MgO (Fm-3m), B on Mg's site next to Sc on Mg's site, charge -1, Cs symmetry
functional: PBEsol at r²SCAN's lattice
B-O bond distance at the defect site: 1.390 Å

monoclinic (P21/c) HfO2 with Sc on 3.12% of the cation sites and V on 3.12% of the cation sites, stress-free, one quasi-random Hf30ScVO64 cell
functional: r2SCAN
remark: not checked against measurements
energy difference from the polar Pca2_1 phase, E − E(Pca2_1): -57.7 meV per formula unit

a shorted capacitor of polar (Pca21) Hf0.5Zr0.5O2 (001) between Ta-ended TaN(111) electrodes, 8 cation planes thick, ordered alloy, rock-salt TaN strained to fit the film, abrupt single-domain model, polarization counted from cubic fluorite, with 1/2 H added for each outermost cation at its top interface, polarized away from the top interface
functional: PBEsol on r²SCAN+rVV10 geometries
remark: the same calculation in HSE06 missed its lab check
Φn (P pointing away from the interface): 0.75 eV
Φn (P pointing toward the interface): 1.58 eV
hole barrier Φh at the interface with negative bound polarization charge: 3.32 eV
hole injection barrier at the electrode to which the polarization points: 2.48 eV

(110) surface of germanium with every outermost atom terminated by a single hydrogen atom, etch step (*Ge)(*GeH)2GeBr + HF(g) → (*Ge)(*GeH)GeBrF + *GeH2 (HF breaking the Ge-Ge chain bond), computational cell spanning 1.36 nm² in the surface plane
functional: transition-state theory on HSE06-D3(BJ)//r²SCAN+rVV10
remark: r2SCAN+rVV10 missed its lab check on barriers
log base 10 of the number of barrier crossings per second per open site from the gas at 25 °C and 1 Torr: -35.8
log base 10 of the number of barrier crossings per second per open site from the gas at 250 °C and 1 Torr: -19.0
log base 10 of the number of barrier crossings per second per open site from the gas at 600 °C and 1 Torr: -10.0
base-10 logarithm of the first-order rate constant in s⁻¹ for reaction of the adsorbed reactant at 25 °C: -30.5
base-10 logarithm of the first-order rate constant in s⁻¹ for reaction of the adsorbed reactant at 250 °C: -12.2

interface-adjacent O vacancy for o-Hf0.5Zr0.5O2(100) on a-Al2O3, 0.0 Å into the amorphous Al2O3 from interface 1, total charge +2, reaction: H in the O vacancy + H on a nearby anion → the vacancy + H2
functional: r2SCAN
remark: one path at one site in one model; only H's modes are counted; not checked against measurements
zero-point vibrational energy (ZPVE) correction to the forward barrier height, with H: -0.131 eV
zero-point energy correction to the forward activation energy, with deuterium: -0.093 eV
ZPVE correction to the reverse reaction barrier with H: -0.087 eV
ΔZPE of the reverse barrier with deuterium: -0.062 eV
reaction ZPE change, products minus reactants, with ¹H: -0.044 eV
zero-point energy contribution to ΔE of reaction, with deuterium: -0.031 eV

amorphous In-Ga oxide (In:Ga = 1:5), O atom (bonded to 3 Ga; 2.21 Å from the defect) at an O vacancy with two H 3.9 and 4.1 Å away (charge 0; as two H on metals; the missing O was bonded to 3 Ga; the metals nearest to the vacant site are Ga at 2.1 Å, Ga at 2.1 Å, Ga at 2.8 Å, Ga at 2.9 Å and Ga at 2.9 Å)
functional: r2SCAN
remark: not checked against measurements; a learned potential made the glass; includes a lasting rearrangement of the glass; with the core hole its sign may differ
initial-state chemical shift of the O 1s binding energy from its mean in the defect-free film: -0.32 eV
O 1s binding energy shift in the initial-state approximation, relative to the same atom without the defect: -1.03 eV

CH3F* → CH3* + F* on Al/Cu-terminated η2-CuAl(001) (axes b < c < a)
functional: optB88-vdW//rev-vdW-DF2
remark: the same calculation in rev-vdW-DF2 missed its lab check
forward barrier Ea,fwd, referenced to the adsorbed reactant: 0.33 eV
Ea,app (from the gas-phase reactant): -0.10 eV

monoclinic zirconium dioxide (P2_1/c, No. 14), Be_Zr defect, spin state with total moment 1 μB for defect charge -1 and 0 μB for defect charge -2
functional: DD-r²SCAN
remark: it has rearranged away from the named sites; one charge is never the lowest (negative U); the host also self-traps holes; such values missed their lab check
optical ionization energy (vertical) for hole detrapping from charge -1: 2.86 eV